First-principles data

We ran TASK on Cd$_2$Si$_2$AsP$_3$ [C2] and found that its TASK-calculated energy separation between the lowest direct gap and the fundamental gap is 0.00 eV.
We ran TASK on BaY$_2$F$_8$ [C2/m] and found that its TASK-calculated energy separation between the lowest direct gap and the fundamental gap is 0.09 eV.